formula, space group, method, computed E_gap [eV], measured
CsCl-type thallium chloride, -, HSE06 hybrid DFT, 2.73, "band gap = 3.25 eV (CsCl structure, 4.2 K, indirect, X6+ to R6-)"
K₂SnI₄, "C2/m, #12", HSE06 hybrid DFT, 2.53, -